Calculated properties

| compound | symmetry | system | functional | calculated minimum direct band gap [eV] |
|---|---|---|---|---|
| Lu2Te3 | Fddd | (001) surface, 12.6 Å film | GGA-PBEsol | 0.893 |
| Sr3CoC3N3 | P63/m | - | GAM | 1.260 |
| (1 0 0) Cs2AgCuBr6 surface | I4/mmm | 11.1 Å slab | HISS+SOC | 1.258 |
| KAsF6 | C2/m | (010) surface, 15.4 Å film | HISS | 9.568 |
| (1 1 0) ordered PbS0.25Se0.5Te0.25 surface | P4/mmm | 6.2 Å slab | r2SCAN+rVV10 | 1.313 |